With r2SCAN+U+rVV10, we obtain for delafossite CuFeO2 in R-3m a crystallographic density D_x of 5.54 g/cm^3 and a formation energy ΔE_cp relative to the most competing phases of 10 meV per atom. Measurements on it find a density of 5.41 g/cm³ (delafossite). Calculations on InGaN2 in Pmc21 with r2SCAN yield a crystallographic density D_x of 6.61 g/cm^3, a formation energy ΔE_cp relative to the most competing phases of 33 meV per atom and a cohesive energy of the solid of 4.05 eV per atom. With r2SCAN, we obtain for hexagonal CrCoGe in P63/mmc a crystallographic density D_x of 8.14 g/cm^3, a formation energy ΔE_cp relative to the most competing phases of 41 meV per atom, a cohesive energy of the solid of 4.11 eV per atom and a D(E_F) of 0.73 per eV per atom. With r2SCAN+rVV10, we obtain for antiperovskite La3SnC a crystallographic density D_x of 6.46 g/cm^3, a formation energy ΔE_cp relative to the most competing phases of -22 meV per atom, a cohesive energy of the solid of 5.40 eV per atom and a D(E_F) of 0.48 per eV per atom. Calculations on cubic Ca2Au6Si in Fm-3m with r2SCAN yield a crystallographic density D_x of 11.69 g/cm^3, a formation energy ΔE_cp relative to the most competing phases of 57 meV per atom, a cohesive energy of the solid of 3.81 eV per atom and a D(E_F) of 0.32 per eV per atom. With r2SCAN, we obtain for orthorhombic Ga2Ge2Se5 in Pna21 a crystallographic density D_x of 4.77 g/cm^3, a formation energy ΔE_cp relative to the most competing phases of 22 meV per atom and a cohesive energy of the solid of 3.37 eV per atom. With r2SCAN, we obtain for orthorhombic V2F7 in Pbcn a crystallographic density D_x of 3.43 g/cm^3, a formation energy ΔE_cp relative to the most competing phases of 9 meV per atom and a cohesive energy of the solid of 4.90 eV per atom. With r2SCAN+rVV10, we obtain for monoclinic Y6C2N in C2/m a crystallographic density D_x of 4.76 g/cm^3, a formation energy ΔE_cp relative to the most competing phases of 21 meV per atom, a cohesive energy of the solid of 5.86 eV per atom and a D(E_F) of 0.54 per eV per atom. Calculations on orthorhombic TiW2Re in Immm with r2SCAN yield a crystallographic density D_x of 16.12 g/cm^3, a formation energy ΔE_cp relative to the most competing phases of 28 meV per atom, a cohesive energy of the solid of 7.28 eV per atom and a D(E_F) of 0.45 per eV per atom. Calculations on monoclinic Sr3AgZn in P21/m with PBEsol yield a crystallographic density D_x of 4.30 g/cm^3, a formation energy ΔE_cp relative to the most competing phases of 16 meV per atom and a D(E_F) of 0.67 per eV per atom. With r2SCAN+U, we obtain for MnVSbO6 in Pbcn a crystallographic density D_x of 5.41 g/cm^3 and a formation energy ΔE_cp relative to the most competing phases of -12 meV per atom. With r2SCAN+rVV10, we obtain for Tl2Re3S6 in C2/c a crystallographic density D_x of 8.14 g/cm^3, a formation energy ΔE_cp relative to the most competing phases of -34 meV per atom and a cohesive energy of the solid of 4.91 eV per atom. Calculations on hexagonal LiCdGe in P-6m2 with r2SCAN yield a crystallographic density D_x of 5.51 g/cm^3, a formation energy ΔE_cp relative to the most competing phases of 11 meV per atom, a cohesive energy of the solid of 2.39 eV per atom and a D(E_F) of 0.16 per eV per atom. Calculations on hexagonal InS in P63/mmc with r2SCAN+rVV10 yield a crystallographic density D_x of 4.61 g/cm^3, a formation energy ΔE_cp relative to the most competing phases of 13 meV per atom and a cohesive energy of the solid of 3.55 eV per atom. When InS (orthorhombic, Pnnm) is measured, the density is 5.2 g/cm³ (298 K). With r2SCAN+rVV10, we obtain for triclinic Ca3Al3N5 in P-1 a crystallographic density D_x of 3.13 g/cm^3, a formation energy ΔE_cp relative to the most competing phases of -4 meV per atom and a cohesive energy of the solid of 5.25 eV per atom. Calculations on orthorhombic Y3Bi2Te in Immm with r2SCAN+rVV10 yield a crystallographic density D_x of 7.37 g/cm^3, a formation energy ΔE_cp relative to the most competing phases of -1 meV per atom, a cohesive energy of the solid of 4.73 eV per atom and a D(E_F) of 0.32 per eV per atom. With r2SCAN, we obtain for β-PdZn in P4/mmm a crystallographic density D_x of 10.22 g/cm^3, a formation energy ΔE_cp relative to the most competing phases of -69 meV per atom, a cohesive energy of the solid of 3.37 eV per atom and a D(E_F) of 0.20 per eV per atom. Calculations on tetragonal ScPb in P4/mmm with r2SCAN yield a crystallographic density D_x of 8.59 g/cm^3, a formation energy ΔE_cp relative to the most competing phases of 97 meV per atom, a cohesive energy of the solid of 3.85 eV per atom and a D(E_F) of 0.48 per eV per atom. Calculations on tetragonal Sc2GaSn3 in I41/amd with r2SCAN yield a crystallographic density D_x of 6.47 g/cm^3, a formation energy ΔE_cp relative to the most competing phases of 34 meV per atom, a cohesive energy of the solid of 3.92 eV per atom and a D(E_F) of 0.44 per eV per atom. With r2SCAN+rVV10, we obtain for BaIn in Cmcm a crystallographic density D_x of 5.91 g/cm^3, a formation energy ΔE_cp relative to the most competing phases of -35 meV per atom, a cohesive energy of the solid of 3.03 eV per atom and a D(E_F) of 0.27 per eV per atom. Calculations on tetragonal Ti2TaCo in P4/mmm with r2SCAN+rVV10 yield a crystallographic density D_x of 9.10 g/cm^3, a formation energy ΔE_cp relative to the most competing phases of 42 meV per atom, a cohesive energy of the solid of 5.95 eV per atom and a D(E_F) of 0.83 per eV per atom. With MS2, we obtain for rhombohedral Mg2Pd3In3 in R-3m a crystallographic density D_x of 7.46 g/cm^3 and a D(E_F) of 0.40 per eV per atom. With r2SCAN, we obtain for ScW2 in Fd-3m a crystallographic density D_x of 12.42 g/cm^3, a formation energy ΔE_cp relative to the most competing phases of 86 meV per atom, a cohesive energy of the solid of 6.57 eV per atom and a D(E_F) of 1.03 per eV per atom. Calculations on rhombohedral Lu2CI2 in R-3m with r2SCAN+D4 yield a crystallographic density D_x of 7.99 g/cm^3 and a formation energy ΔE_cp relative to the most competing phases of -52 meV per atom.